Computed values

We ran r2SCAN+rVV10 on the removal of one surface atom as SiF4(g) on Si(111) terminated with 1 ML F (one per top Si atom) and carrying an extra 1.7 F/nm² (1.15 nm² cell) (remark: not checked against measurements; a rebuilt layer, which a real surface needn't reach; an upper bound) and found that its energy of removal at the most favourable site found, using surface ligands where any are needed is 1.74 eV.
When the removal of one surface atom as AuF2(g) on F adsorbed on clean Au(100), coverage 11.9 nm⁻² (1.34 nm² cell) is calculated with rev-vdW-DF2//r2SCAN+rVV10 (remark: not checked against measurements; a rebuilt layer, which a real surface needn't reach; an upper bound), the energy of removal at the most favourable site found, using surface ligands where any are needed is 2.26 eV.